Computed values

r2SCAN with semicore states predicts that an In atom (bonded to 6 O at 2.10 to 2.40 Å) in low-density amorphous InGaZnO4 (5.53 g/cm³) (defect-free, quenched sample 3) (remark: such values missed their lab check, which had only other elements; a learned potential made the glass) has a ¹¹⁵In quadrupolar coupling constant C_Q of 193 MHz.